Calculated properties

## an extra Zn atom in amorphous Si4O5N2, charge 0, mean over cells
DFT (r2SCAN) results
remark: not checked against measurements; a learned potential made the glass
effective migration barrier over 10 Å, measured from the lowest site: 2.15 eV

## SiO2 (amorphous, 4.1 surface OH per nm²), C atom (in a molecule with no bond to the surface; bonded to H, 2 C and Ru; C-C 1.43 to 1.52 Å, C-Ru 2.18 Å; one of 4 alike) of intact adsorbed (benzene)(1,3-cyclohexadiene)ruthenium, at a coverage of 0.69/nm²
HSE06 ΔSCF on r2SCAN+rVV10 geometries results
remark: its lab check passed, but had no case like this; one small patch, and a learned potential made the glass; the surface is metastable, as it has a lower form
C 1s binding energy (referenced to the vacuum level of the adsorbate-free surface, calibrated to one measured line): 289.24 eV

## SiC in F-43m, in shear on (111) along [1-10], other stresses relaxed
DFT (r2SCAN) results
change in volume when sheared to 1.4% strain: 0.0 %
change in volume when sheared to 3.5% strain: 0.0 %
change in volume when sheared to 7% strain: -0.1 %
change in volume when sheared to 10.5% strain: -0.2 %
change in volume when sheared to 14% strain: -0.4 %
change in volume when sheared to 17.5% strain: -0.7 %

## an O vacancy near the interface of amorphous SiO2 on amorphous InGaZnO4, 1.3 Å into the amorphous InGaZnO4 from interface 1, total charge +2, reaction: H in the O vacancy + H on a nearby anion → the vacancy + H2
hybrid DFT (HSE06) results
remark: one path at one site in one model; not checked against measurements
activation barrier in the forward direction: 0.58 eV
activation energy of the reverse reaction: 0.10 eV
energy difference between final and initial states, E_f − E_i: 0.48 eV